boron nitride (space group F-43m), vacancy–S complex (Vac(B)–S(N)), charge -1, spin 1/2, about C3v symmetry, nucleus: B with 4 N at 1.49 to 1.58 Å, 2.83 Å from the atom with the most spin, mean of 6 alike by DFT-HSE06 (remark: in a test radical the isotropic part was over 25% off the all-electron value) -> smallest-magnitude principal value of the ¹¹B hyperfine tensor -3.10 MHz, principal ¹¹B hyperfine coupling constant with the second-largest absolute value -5.57 MHz, largest-magnitude principal value of A(¹¹B) -6.17 MHz, part of the ¹¹B hyperfine constant a_iso due to core-electron spin polarization 0.52 MHz